{"compound": "CsIO₃", "space_group": "No. 160", "system": "(0001)-plane biaxial strain: -1.6%", "method": "PET-OMat-S (machine-learned potential)", "remark": "without LO-TO splitting", "top zone-centre optical mode [cm⁻¹]": 737}
{"compound": "Ba₂CaMgCd₂Sb₂As₂", "space_group": "No. 8", "method": "HSE06", "first-shell ⟨d⟩ at the Sb site [Å]": 2.841}
{"compound": "V2Cu3Ni3", "space_group": "Pmmm", "system": "+3.6% uniaxial strain along [010]", "method": "PET-OMat-S (machine-learned potential)", "remark": "doubtful: it relaxed to a cell whose proportions differ from the given one's by over 8%", "strain energy per atom [meV atom⁻¹]": 2.796, "uniaxial tensile stress (negative in compression) [GPa]": 1.732}
{"compound": "V₃MoC₄", "space_group": "No. 123", "system": "lattice fixed to that of V₃CrC₄", "method": "LDA", "electronic DOS in a window of about ±0.2 eV centered on the Fermi energy [states/eV per atom]": 0.502}
{"compound": "WPt₂Cd", "space_group": "No. 123", "method": "r²SCAN", "electronic DOS in a window of about ±0.4 eV centered on the Fermi energy [states/eV per atom]": 0.473}
{"compound": "MoPtCo", "space_group": "Cmmm", "method": "SevenNet-l3i5 (machine-learned potential)", "V/N [Å3/atom]": 14}
{"compound": "In₂Ti₂O₇", "space_group": "No. 12", "method": "HSE06", "theoretical direct band gap [eV]": 4.885}
{"compound": "V₂WMn₂", "space_group": "No. 166", "method": "r²SCAN", "V/N [Å3/atom]": 13}
{"compound": "NaAg₃HfTe₄", "space_group": "No. 215", "method": "r²SCAN", "single-crystal elastic constant C44 [GPa]": 5.85, "isotropic Poisson ratio (VRH)": 0.383, "longitudinal wave velocity of the polycrystalline aggregate [km s⁻¹]": 2.575, "polycrystalline shear wave velocity [km s⁻¹]": 1.121, "θ_D from the mean sound velocity [K]": 118.1}
{"compound": "Cs2ThBr6", "space_group": "Fm-3m", "method": "r²SCAN", "theoretical direct band gap [eV]": 4.483}
{"compound": "chalcopyrite AgInSe₂", "space_group": "No. 122", "system": "+2.4% uniaxial strain parallel to [001]", "method": "B1WC", "theoretical band-gap energy [eV]": 0.9, "experiment": "unstrained AgInSe2 (chalcopyrite, I-42d): band gap 1.24 eV (direct)"}
{"compound": "Pt4Cu3", "space_group": "I4/mmm", "system": "on the lattice of Au4Cu3", "method": "PET-MAD-S 1.6 (machine-learned potential)", "remark": "doubtful: it relaxed to a cell whose proportions differ from the given one's by over 8%", "G_VRH [GPa]": 44.48, "isotropic Young's modulus in the Voigt–Reuss–Hill (VRH) scheme [GPa]": 118.8, "single-crystal elastic constant C11 [GPa]": 179.6, "single-crystal elastic constant C12 [GPa]": 91.74, "single-crystal elastic constant C13 [GPa]": 102.3, "single-crystal elastic constant C33 [GPa]": 137.6}